Relaxed structures from a DFT study of As on Se's site in ZnSe (F-43m)

They can include metastable forms and reference structures, such as a clean host or a free molecule. Learned potentials proposed many of the starting structures, and made any amorphous part.

A periodic cell (AsSe127Zn128, charge +1, net moment 2 μB), relaxed in r2SCAN:
256
Lattice="-11.3332 11.3332 11.3332 11.3332 -11.3332 11.3332 11.3332 11.3332 -11.3332" pbc="T T T"
Zn 11.325 8.504 -8.497
Zn 8.496 11.341 -8.498
Se 9.911 7.086 -7.083
Se 7.082 9.923 -7.083
Zn 5.668 5.668 -5.666
Zn 11.327 5.667 -5.669
Zn 8.495 8.501 -5.666
Zn 5.669 11.341 -5.667
Zn 8.458 14.204 -5.621
Se 4.252 4.249 -4.251
Se 9.913 4.251 -4.251
Se 12.743 7.088 -4.255
Se 7.083 7.085 -4.248
Se 4.253 9.923 -4.25
Se 9.911 9.921 -4.248
Se 7.079 12.741 -4.223
Se 4.243 15.579 -4.225
Zn 5.666 2.834 -2.832
Zn 2.838 5.67 -2.84
Zn 8.499 5.666 -2.832
Zn 14.162 5.668 -2.845
Zn 5.667 8.501 -2.832
Zn 11.332 8.5 -2.831
Zn 2.834 11.334 -2.831
Zn 8.506 11.323 -2.809
Zn 5.661 14.161 -2.808
Zn 2.824 17.006 -2.81
Se 4.248 1.416 -1.416
Se 9.916 1.415 -1.417
Se 7.082 4.25 -1.416
Se 12.745 4.252 -1.427
Se 4.249 7.084 -1.417
Se 9.917 7.084 -1.416
Se 1.415 9.916 -1.416
Se 7.08 9.912 -1.405
Se 4.244 12.744 -1.4
Se 1.412 15.581 -1.406
Zn 5.663 0.005 0.007
Zn 11.332 0 -0.001
Zn 2.831 2.835 0
Zn 8.499 2.834 -0.001
Zn 14.157 2.826 -0.022
Zn 5.666 5.666 -0.001
Zn 11.334 5.665 0
Zn 2.832 8.5 -0.001
Zn 8.502 8.494 0.008
Zn -0.001 11.333 -0.001
Zn 5.665 11.329 0.012
Zn 2.828 14.166 0.012
Zn -0.006 17.003 0.007
Se 4.245 -1.411 1.422
Se 9.92 -1.411 1.423
Se 15.587 -1.412 1.415
Se 21.245 -1.409 1.417
Se 1.408 1.421 1.418
Se 7.083 1.42 1.419
Se 12.754 1.422 1.415
Se 18.419 1.41 1.393
Se 4.247 4.25 1.415
Se 9.918 4.25 1.415
Se 15.576 4.253 1.392
Se 1.411 7.078 1.415
Se 7.082 7.08 1.419
Se 12.756 7.079 1.417
Se 4.245 9.91 1.423
Se 9.92 9.911 1.422
Se 1.41 12.745 1.423
Se 7.082 12.746 1.425
Se -1.421 15.582 1.419
Se 4.246 15.583 1.425
Se 1.411 18.42 1.422
Zn 5.663 -2.828 2.839
Zn 11.341 -2.825 2.835
Zn 17.003 -2.832 2.833
Zn 2.828 0.007 2.836
Zn 8.499 0.005 2.836
Zn 14.179 0.013 2.826
Zn -0.01 2.837 2.835
Zn 5.665 2.836 2.833
Zn 11.334 2.837 2.833
Zn 17.034 2.869 2.79
Zn 2.831 5.663 2.833
Zn 8.5 5.664 2.834
Zn 14.174 5.663 2.835
Zn -0.014 8.487 2.826
Zn 5.665 8.494 2.836
Zn 11.337 8.493 2.836
Zn 2.824 11.325 2.835
Zn 8.502 11.328 2.838
Zn -0.006 14.166 2.836
Zn 5.663 14.163 2.839
Zn 2.827 17.002 2.839
Se 9.923 -4.243 4.25
Se 12.764 -1.402 4.25
Se 15.611 1.445 4.241
As -4.248 4.25 4.249
Se -1.446 7.055 4.24
Se 1.401 9.902 4.25
Se 4.242 12.743 4.25
Se 4.242 -4.243 4.251
Se 15.587 -4.247 4.25
Se 1.4 -1.401 4.251
Se 7.082 -1.412 4.25
Se -1.447 1.446 4.26
Se 4.246 1.421 4.25
Se 9.919 1.421 4.25
Se 1.409 4.25 4.25
Se 7.082 4.25 4.25
Se 12.756 4.25 4.25
Se 4.246 7.079 4.251
Se 9.919 7.079 4.25
Se -4.251 9.91 4.25
Se 7.082 9.912 4.25
Se -1.422 12.747 4.251
Se -4.251 15.583 4.25
Se 1.411 15.583 4.25
Zn 5.662 -5.663 5.662
Zn 11.338 -5.664 5.662
Zn 2.823 -2.824 5.666
Zn 8.501 -2.828 5.662
Zn 14.173 -2.829 5.665
Zn -0.015 0.014 5.675
Zn 5.666 0.005 5.664
Zn 11.337 0.007 5.664
Zn 2.831 2.837 5.668
Zn 8.5 2.836 5.667
Zn 14.174 2.836 5.666
Zn -5.63 5.628 5.711
Zn -0.01 5.663 5.666
Zn 5.665 5.664 5.667
Zn 11.333 5.663 5.667
Zn -2.837 8.492 5.665
Zn 2.828 8.493 5.664
Zn 8.499 8.494 5.664
Zn -5.663 11.332 5.667
Zn -0.008 11.329 5.664
Zn 5.663 11.328 5.662
Zn -2.837 14.166 5.667
Zn 2.827 14.164 5.662
Se 7.082 -4.247 7.075
Se 12.754 -4.246 7.078
Se 4.244 -1.41 7.078
Se 9.919 -1.411 7.078
Se 1.411 1.422 7.085
Se 7.082 1.42 7.082
Se 12.756 1.42 7.083
Se 4.247 4.25 7.085
Se -1.411 4.253 7.109
Se 9.918 4.25 7.085
Se -4.247 7.089 7.108
Se 1.408 7.079 7.083
Se 7.083 7.08 7.082
Se 12.754 7.078 7.085
Se -7.079 9.911 7.085
Se -1.421 9.909 7.083
Se 4.245 9.911 7.079
Se 9.92 9.91 7.078
Se -4.251 12.748 7.085
Se 1.411 12.746 7.079
Se 7.083 12.746 7.075
Se 4.246 15.583 7.075
Zn 8.499 -5.666 8.486
Zn 5.665 -2.829 8.488
Zn 11.338 -2.828 8.489
Zn 2.832 0 8.502
Zn 8.502 0.006 8.493
Zn 0.008 2.826 8.523
Zn 5.666 2.834 8.501
Zn 11.334 2.835 8.501
Zn -2.829 5.671 8.525
Zn 2.831 5.665 8.501
Zn 8.499 5.666 8.501
Zn -5.674 8.508 8.522
Zn -0.002 8.498 8.502
Zn 5.662 8.494 8.494
Zn 11.332 8.499 8.502
Zn -8.5 11.333 8.502
Zn -2.835 11.331 8.5
Zn 2.827 11.328 8.489
Zn 8.5 11.329 8.489
Zn -0.006 14.163 8.493
Zn 5.666 14.166 8.486
Se 7.082 -7.083 9.904
Se 12.753 -7.086 9.907
Se 4.244 -4.245 9.901
Se 9.917 -4.248 9.903
Se 1.415 -1.416 9.917
Se 7.08 -1.412 9.906
Se -1.416 1.415 9.931
Se 4.248 1.416 9.918
Se 9.917 1.416 9.916
Se -4.251 4.25 9.93
Se 7.082 4.25 9.917
Se 1.42 4.252 9.927
Se -7.085 7.084 9.93
Se -1.412 7.088 9.932
Se 4.248 7.084 9.916
Se 9.916 7.084 9.918
Se -9.916 9.916 9.917
Se -4.248 9.92 9.927
Se 1.417 9.917 9.917
Se 7.085 9.913 9.907
Se 4.248 12.749 9.903
Zn 11.331 -11.332 11.331
Zn 8.504 -8.504 11.31
Zn 5.661 -5.661 11.309
Zn 11.341 -5.659 11.311
Zn 2.834 -2.835 11.331
Zn 8.506 -2.823 11.31
Zn 0.005 -0.005 11.345
Zn 5.667 -0.002 11.333
Zn -2.834 2.833 11.348
Zn 2.838 2.83 11.34
Zn 8.499 2.834 11.333
Zn -5.667 5.667 11.348
Zn 0.004 5.667 11.345
Zn 5.666 5.666 11.333
Zn -8.506 8.505 11.344
Zn -2.833 8.504 11.345
Zn 2.833 8.5 11.332
Zn 8.498 8.502 11.333
Zn 5.659 11.325 11.311
Se 9.922 -7.086 12.725
Se 7.079 -4.242 12.723
Se 9.911 -1.421 12.748
Se 7.083 1.415 12.749
Se 7.082 7.085 12.748
Se 4.253 -1.424 12.751
Se 1.421 1.413 12.755
Se -1.414 4.25 12.758
Se 4.252 4.251 12.752
Se -4.251 7.087 12.758
Se 1.422 7.088 12.756
Zn 8.46 -5.703 14.123
Zn 5.67 -2.842 14.167
Zn 2.84 -0.005 14.169
Zn 8.496 -0.001 14.166
Zn 0.004 2.831 14.172
Zn 5.668 2.832 14.167
Zn -2.831 5.67 14.172
Zn 2.838 5.667 14.169
Zn 8.496 5.668 14.167
Se 4.279 -4.28 15.592
Se 1.432 -1.432 15.584
Se -1.41 1.409 15.584
Se 4.254 1.414 15.583
Se -4.251 4.25 15.584
Se 1.421 4.25 15.583
Zn 2.846 -2.847 17.008
Zn 0.008 -0.009 16.999
Zn -2.831 2.83 16.995
Zn 2.838 2.833 16.997
Se 1.422 1.412 18.411
Se -1.414 4.25 18.409
Zn 0.003 2.833 19.822
Se -1.412 1.411 21.235

A periodic cell (AsSe127Zn128, charge +1, net moment 2 μB), relaxed in HSE06:
256
Lattice="-11.4021 11.4021 11.4021 11.4021 -11.4021 11.4021 11.4021 11.4021 -11.4021" pbc="T T T"
Zn 8.567 11.377 -8.531
Se 7.128 9.964 -7.123
Se 12.821 9.98 -7.128
Se 9.965 12.832 -7.115
Zn 5.701 5.697 -5.699
Zn 8.556 8.537 -5.694
Zn 5.713 11.365 -5.683
Zn 11.405 11.393 -5.687
Zn 8.518 14.171 -5.621
Se 4.274 4.275 -4.273
Se 9.979 4.275 -4.273
Se 7.126 7.121 -4.272
Se 12.827 7.125 -4.279
Se 4.271 9.965 -4.269
Se 9.979 9.967 -4.27
Se 4.285 15.652 -4.27
Se 7.112 12.772 -4.22
Zn 11.402 2.849 -2.851
Zn 14.253 5.7 -2.861
Zn 5.698 2.853 -2.846
Zn 2.848 5.7 -2.849
Zn 8.552 5.697 -2.846
Zn 5.701 8.54 -2.843
Zn 11.408 8.543 -2.846
Zn 2.852 11.398 -2.846
Zn 8.569 11.36 -2.809
Zn 5.713 14.234 -2.812
Zn 2.843 17.111 -2.836
Se 4.272 1.425 -1.423
Se 9.98 1.426 -1.423
Se 15.685 1.428 -1.425
Se 7.125 4.275 -1.422
Se 12.832 4.279 -1.424
Se 4.272 7.121 -1.421
Se 9.979 7.122 -1.421
Se 1.425 9.977 -1.425
Se 7.121 9.956 -1.405
Se 4.27 12.821 -1.413
Se 9.978 12.822 -1.415
Se 1.43 15.675 -1.426
Zn 0.001 0 0.001
Zn 5.697 0.002 0.002
Zn 8.549 2.85 0.001
Zn 14.245 2.843 -0.015
Zn 2.846 2.851 0.003
Zn 5.7 5.698 0.003
Zn 11.4 5.699 0.002
Zn 8.554 8.537 0.015
Zn 2.851 8.552 -0.001
Zn 0.005 11.411 -0.005
Zn 5.701 11.395 0.012
Zn 8.556 14.245 0.015
Zn 2.851 14.253 0.011
Zn 0 17.105 0
Se 4.272 -1.423 1.426
Se 9.98 -1.423 1.426
Se 15.685 -1.425 1.428
Se 1.413 1.43 1.431
Se 7.125 1.424 1.424
Se 12.836 1.429 1.429
Se 18.561 1.425 1.425
Se 4.272 4.274 1.427
Se 9.977 4.275 1.426
Se 15.687 4.301 1.42
Se 1.423 7.126 1.426
Se 7.123 7.119 1.433
Se 12.83 7.127 1.424
Se 4.272 9.972 1.431
Se 9.979 9.973 1.429
Se 1.425 12.828 1.429
Se 7.126 12.823 1.431
Se -1.423 15.678 1.422
Se 4.277 15.678 1.43
Se 1.427 18.528 1.424
Se -1.425 21.377 1.425
Zn 16.99 2.731 2.728
Zn 11.403 -2.851 2.849
Zn 8.549 0 2.85
Zn 14.245 -0.014 2.843
Zn 11.392 2.847 2.847
Zn 0.002 8.559 2.837
Zn -2.85 17.1 2.849
Zn 5.698 -2.846 2.853
Zn 2.846 0.003 2.851
Zn 5.699 2.85 2.85
Zn -0.005 2.858 2.858
Zn 2.852 5.701 2.85
Zn 8.55 5.697 2.854
Zn 14.228 5.699 2.854
Zn 5.7 8.548 2.854
Zn 11.4 8.55 2.853
Zn 2.848 11.4 2.852
Zn 8.552 11.397 2.855
Zn 0 14.256 2.851
Zn 5.701 14.25 2.855
Zn 2.85 17.104 2.854
Zn 0.001 19.948 2.851
Se 4.274 -4.273 4.275
Se 9.979 -4.273 4.276
Se 7.125 -1.422 4.275
Se 12.832 -1.424 4.279
Se 4.272 1.427 4.274
Se 9.977 1.426 4.275
Se 15.688 1.421 4.3
As -4.162 4.277 4.278
Se 1.422 4.276 4.276
Se 7.123 4.276 4.276
Se 12.821 4.276 4.276
Se -1.439 7.12 4.265
Se 4.272 7.125 4.278
Se 9.977 7.126 4.277
Se -4.274 9.99 4.273
Se 1.418 9.973 4.278
Se 7.125 9.974 4.277
Se -1.425 12.831 4.277
Se 4.273 12.824 4.276
Se -4.275 15.678 4.276
Se 1.425 15.678 4.276
Se -1.425 18.525 4.274
Zn 5.701 -5.699 5.697
Zn 14.253 -2.861 5.701
Zn 2.848 -2.849 5.7
Zn 8.553 -2.846 5.697
Zn 5.7 0.003 5.698
Zn 11.4 0.002 5.699
Zn 2.852 2.85 5.702
Zn 8.55 2.854 5.697
Zn 14.228 2.853 5.698
Zn -0.005 5.693 5.695
Zn 5.699 5.702 5.702
Zn 11.392 5.705 5.705
Zn 2.846 8.548 5.7
Zn -2.836 8.576 5.681
Zn 8.549 8.551 5.702
Zn -5.7 11.416 5.703
Zn 0.001 11.407 5.7
Zn 5.698 11.398 5.698
Zn -2.85 14.256 5.703
Zn 2.85 14.252 5.698
Zn 0 17.1 5.701
Zn -5.814 5.822 5.823
Se 7.126 -4.272 7.121
Se 12.827 -4.279 7.125
Se 4.272 -1.421 7.121
Se 9.979 -1.421 7.123
Se 1.423 1.426 7.126
Se 7.123 1.433 7.119
Se 12.831 1.424 7.127
Se -1.438 4.265 7.122
Se 4.272 4.278 7.125
Se 9.977 4.276 7.126
Se -4.243 7.127 7.127
Se 1.413 7.121 7.121
Se 7.125 7.127 7.127
Se 12.835 7.123 7.123
Se -7.12 9.976 7.124
Se -1.425 9.979 7.127
Se 4.272 9.974 7.126
Se 9.98 9.974 7.126
Se -4.275 12.831 7.13
Se 1.427 12.828 7.128
Se 7.127 12.824 7.122
Se 4.277 15.677 7.122
Zn 8.556 -5.694 8.537
Zn 5.702 -2.843 8.54
Zn 11.407 -2.846 8.543
Zn 8.554 0.015 8.537
Zn 5.7 2.854 8.548
Zn 2.846 5.7 8.548
Zn 2.85 11.399 8.549
Zn 8.553 11.402 8.545
Zn 5.702 14.251 8.537
Zn 2.851 -0.001 8.553
Zn 0.002 2.837 8.56
Zn 11.4 2.853 8.55
Zn -2.835 5.681 8.577
Zn 8.549 5.702 8.551
Zn 5.697 8.55 8.55
Zn -5.707 8.564 8.565
Zn 0.001 8.551 8.551
Zn 11.403 8.553 8.553
Zn -8.553 11.405 8.555
Zn -2.85 11.408 8.552
Se 7.128 -7.124 9.964
Se 12.821 -7.128 9.98
Se 4.27 -4.269 9.965
Se 9.979 -4.271 9.967
Se 1.425 -1.425 9.977
Se 7.121 -1.405 9.956
Se 4.272 1.431 9.973
Se 9.979 1.429 9.973
Se -4.274 4.273 9.99
Se 1.419 4.277 9.974
Se 7.125 4.277 9.974
Se -7.12 7.124 9.977
Se -1.424 7.127 9.979
Se 4.272 7.126 9.975
Se 9.98 7.126 9.974
Se -9.976 9.977 9.977
Se -4.271 9.977 9.977
Se 1.426 9.977 9.977
Se 7.131 9.977 9.977
Zn 8.567 -8.531 11.376
Zn 5.713 -5.683 11.363
Zn 11.404 -5.688 11.394
Zn 2.851 -2.846 11.398
Zn 8.569 -2.809 11.36
Zn 0.005 -0.005 11.411
Zn 5.701 0.012 11.395
Zn 2.848 2.852 11.4
Zn 8.552 2.855 11.398
Zn -5.7 5.702 11.416
Zn 0.001 5.7 11.407
Zn 5.698 5.698 11.398
Zn 2.85 8.549 11.399
Zn 8.553 8.545 11.402
Zn -8.552 8.554 11.405
Zn -2.85 8.552 11.409
Zn 0.001 11.401 11.401
Zn 5.695 11.389 11.389
Se 9.965 -7.116 12.831
Se 7.111 -4.22 12.771
Se 4.27 -1.413 12.821
Se 9.978 -1.416 12.822
Se 1.425 1.429 12.829
Se 7.126 1.431 12.823
Se -1.425 4.278 12.831
Se 4.274 4.276 12.824
Se -4.275 7.13 12.832
Se 1.427 7.128 12.828
Se 7.127 7.122 12.824
Zn 8.518 -5.62 14.17
Zn 5.712 -2.813 14.235
Zn 8.556 0.015 14.246
Zn 2.851 0.011 14.253
Zn 0 2.851 14.256
Zn 5.701 2.854 14.251
Zn -2.85 5.703 14.256
Zn 2.85 5.698 14.252
Zn 5.702 8.538 14.251
Se 4.285 -4.27 15.654
Se 1.43 -1.426 15.675
Se -1.423 1.422 15.678
Se 4.277 1.43 15.678
Se -4.275 4.276 15.678
Se 1.426 4.276 15.678
Se 4.277 7.122 15.678
Zn 2.843 -2.836 17.111
Zn 0.001 0 17.105
Zn -2.85 2.849 17.1
Zn 2.85 2.854 17.104
Zn 0 5.7 17.1
Se 1.427 1.423 18.528
Se -1.425 4.274 18.525
Zn 0.001 2.851 19.949
Se -1.424 1.424 21.377

A periodic cell (AsSe127Zn128, charge +1), relaxed in HSE06:
256
Lattice="-11.4021 11.4021 11.4021 11.4021 -11.4021 11.4021 11.4021 11.4021 -11.4021" pbc="T T T"
Zn 8.592 11.404 -8.572
Se 12.816 9.932 -7.145
Zn 8.544 14.254 -5.705
Zn 5.699 17.103 -5.697
Zn 8.224 8.824 -5.428
Se 7.085 7.084 -4.257
Se 12.816 7.107 -4.321
Se 9.993 9.967 -4.285
Se 7.122 12.82 -4.281
Se 4.274 15.682 -4.264
Se 15.742 4.279 -4.233
Zn 5.699 2.854 -2.851
Zn 14.257 5.698 -2.868
Zn 11.414 8.504 -2.853
Zn 17.143 2.841 -2.816
Zn 8.592 5.68 -2.848
Zn 5.659 8.551 -2.818
Zn 2.847 11.419 -2.833
Zn 8.547 11.414 -2.839
Zn 5.7 14.255 -2.845
Zn 2.851 17.107 -2.828
Se 4.283 1.432 -1.426
Se 9.98 1.442 -1.441
Se 15.685 1.424 -1.418
Se 21.382 1.409 -1.408
Se 1.411 4.268 -1.405
Se 7.132 4.285 -1.44
Se 12.832 4.281 -1.438
Se 4.254 7.122 -1.409
Se 9.977 7.12 -1.424
Se 1.418 10.001 -1.404
Se 7.122 9.971 -1.432
Se 12.823 9.96 -1.445
Se 4.274 12.838 -1.415
Se 1.408 15.714 -1.374
Zn 5.741 0.034 -0.009
Zn 11.394 0.015 -0.008
Zn 17.101 -0.001 0.004
Zn 2.853 2.844 0.005
Zn 8.564 2.866 -0.009
Zn 14.255 2.855 -0.006
Zn -0.004 5.702 0.017
Zn 5.703 5.698 0
Zn 11.413 5.694 0.001
Zn 8.544 8.547 0.002
Zn 14.246 8.537 -0.011
Zn 2.843 8.566 0.016
Zn 5.7 11.407 0.003
Zn 11.397 11.38 -0.011
Zn 2.851 14.268 0.016
Zn 0.013 22.788 0.003
Zn 0.018 11.413 0.06
Zn 0.069 17.22 0.088
Se 4.34 -1.383 1.429
Se 9.978 -1.412 1.421
Se 15.633 -1.398 1.419
Se 1.43 1.412 1.431
Se 12.813 1.445 1.418
Se 18.534 1.41 1.435
Se 7.15 1.45 1.426
Se -1.425 4.273 1.438
Se 4.278 4.273 1.424
Se 9.977 4.288 1.423
Se 15.681 4.274 1.423
Se 1.428 7.128 1.432
Se 7.121 7.125 1.424
Se 12.83 7.12 1.424
Se -1.424 9.976 1.433
Se 4.274 9.988 1.429
Se 9.979 9.961 1.419
Se 7.147 12.813 1.418
Se 4.331 15.664 1.411
Se 1.661 18.589 1.358
Se -1.404 21.338 1.433
Se 1.408 12.878 1.462
As -1.153 16.206 1.954
Zn 0.128 19.887 2.725
Zn 2.855 -0.018 2.848
Zn 0.011 2.851 2.844
Zn 17.105 2.85 2.848
Zn 11.397 8.535 2.85
Zn 5.739 -2.836 2.851
Zn 11.389 -2.838 2.854
Zn 16.997 -2.838 2.853
Zn 8.563 0.015 2.851
Zn 14.217 0.024 2.852
Zn 5.7 2.848 2.85
Zn 11.399 2.867 2.852
Zn 2.858 5.701 2.85
Zn 8.546 5.701 2.851
Zn 14.26 5.7 2.851
Zn 0.011 8.552 2.859
Zn 5.699 8.555 2.85
Zn -2.809 11.394 2.879
Zn 2.851 11.424 2.855
Zn 8.562 11.389 2.851
Zn 5.736 14.241 2.852
Zn 2.954 17.104 2.852
Zn 0.069 14.34 2.968
Se -1.153 17.982 3.73
Se 18.487 -1.407 4.234
Se 4.334 -4.261 4.291
Se 9.978 -4.27 4.282
Se 15.618 -4.267 4.285
Se 7.15 -1.409 4.285
Se 12.808 -1.406 4.284
Se -1.425 1.426 4.27
Se 4.276 1.415 4.275
Se 9.979 1.442 4.282
Se 15.656 1.441 4.272
Se 1.428 4.274 4.27
Se 7.121 4.277 4.278
Se 12.83 4.282 4.278
Se 18.523 4.274 4.275
Se -1.426 7.128 4.265
Se 4.279 7.128 4.276
Se 9.976 7.115 4.278
Se 1.433 9.985 4.274
Se 7.148 9.954 4.274
Se 12.811 9.956 4.284
Se -1.4 12.838 4.286
Se 4.338 12.788 4.275
Se 9.976 12.818 4.278
Se 1.661 15.61 4.337
Zn 0.128 16.977 5.635
Zn 5.739 -5.702 5.716
Zn 11.389 -5.698 5.714
Zn 16.997 -5.699 5.714
Zn 2.871 -2.861 5.691
Zn 8.561 -2.842 5.71
Zn 14.21 -2.829 5.723
Zn 0.012 -0.003 5.654
Zn 5.707 0 5.701
Zn 11.397 0.027 5.715
Zn 17.062 0.032 5.701
Zn 2.844 2.839 5.687
Zn 8.547 2.858 5.7
Zn 14.245 2.866 5.716
Zn -0.005 5.7 5.685
Zn 5.702 5.705 5.7
Zn 11.413 5.709 5.702
Zn 8.563 8.54 5.709
Zn -2.839 8.559 5.69
Zn 2.855 8.556 5.698
Zn -5.703 11.401 5.703
Zn 0.017 11.403 5.71
Zn 5.74 11.372 5.71
Zn 11.395 11.394 5.705
Zn -2.838 14.233 5.703
Zn 2.992 14.179 5.779
Se 9.978 -7.131 7.14
Se 7.15 -4.267 7.143
Se 12.808 -4.268 7.146
Se 4.281 -1.429 7.123
Se 9.985 -1.413 7.139
Se 15.667 -1.419 7.133
Se 1.421 1.405 7.11
Se 7.126 1.435 7.137
Se -1.423 4.269 7.111
Se 4.255 4.281 7.111
Se 9.978 4.283 7.126
Se -4.255 7.124 7.104
Se 1.409 7.134 7.106
Se 7.128 7.121 7.137
Se 12.835 7.124 7.135
Se -7.12 9.978 7.123
Se -1.423 9.984 7.12
Se 4.282 9.973 7.128
Se 9.979 9.97 7.134
Se -4.282 12.833 7.123
Se 1.451 12.819 7.136
Se 7.141 12.818 7.138
Se -1.404 15.685 7.086
Se 15.634 -7.133 7.154
Se 12.82 1.446 7.151
Zn 2.85 -0.012 8.54
Zn 8.552 -0.005 8.547
Zn -0.006 2.839 8.53
Zn 5.661 2.855 8.521
Zn -2.841 5.701 8.539
Zn 2.811 5.699 8.526
Zn 8.593 5.729 8.544
Zn -5.662 8.56 8.521
Zn -0.007 8.555 8.544
Zn -8.541 11.414 8.542
Zn -2.844 11.41 8.544
Zn 0.013 14.255 8.536
Zn 11.394 -8.56 8.567
Zn 8.563 -5.702 8.567
Zn 14.217 -5.7 8.576
Zn 5.707 -2.851 8.552
Zn 11.397 -2.837 8.579
Zn 11.42 2.91 8.563
Zn 5.699 8.553 8.551
Zn 11.419 8.56 8.553
Zn 2.861 11.392 8.564
Zn 8.558 11.394 8.56
Se -7.064 7.125 9.938
Se 4.222 7.141 9.942
Se 7.15 -7.126 10.002
Se 4.276 -4.277 9.967
Se 9.979 -4.27 9.994
Se 7.126 -1.415 9.987
Se -1.418 1.416 9.968
Se 4.268 1.422 9.974
Se 9.994 1.444 9.996
Se -4.255 4.268 9.963
Se 1.407 4.268 9.962
Se 7.083 4.326 9.959
Se -1.426 7.128 9.968
Se 10.002 7.136 9.988
Se -9.951 9.986 9.969
Se -4.261 9.988 9.968
Se 1.41 9.984 9.973
Se 7.12 9.974 9.983
Zn 8.211 2.577 11.129
Zn -8.41 8.629 11.329
Zn 8.564 -8.561 11.418
Zn 5.7 -5.702 11.4
Zn 8.547 -2.852 11.41
Zn 5.661 -0.031 11.407
Zn -2.843 2.846 11.398
Zn 2.813 2.833 11.385
Zn -5.666 5.702 11.391
Zn -0.013 5.699 11.393
Zn 5.586 5.718 11.379
Zn -2.842 8.56 11.395
Zn 2.818 8.561 11.399
Zn 8.564 8.553 11.383
Se 7.121 -4.274 12.829
Se 4.255 -1.441 12.833
Se 1.407 1.41 12.82
Se -1.425 4.272 12.824
Se 4.225 4.269 12.821
Se -4.256 7.131 12.824
Se 1.403 7.132 12.824
Se 6.987 7.193 12.763
Se 7.083 1.407 12.878
Zn 8.073 5.507 14.059
Zn 8.546 -5.701 14.253
Zn 5.702 -2.852 14.257
Zn 2.811 -0.026 14.251
Zn -0.013 2.841 14.251
Zn 5.586 2.827 14.27
Zn -2.842 5.702 14.254
Zn 2.799 5.7 14.252
Se 4.279 -4.276 15.68
Se 7.128 -1.415 15.673
Se 4.222 1.39 15.693
Se 6.987 4.211 15.745
Se -4.256 4.272 15.683
Se 1.403 4.271 15.684
Zn 2.855 -2.854 17.108
Zn -2.842 2.843 17.112
Zn 2.818 2.847 17.113
Se 1.41 1.42 18.536
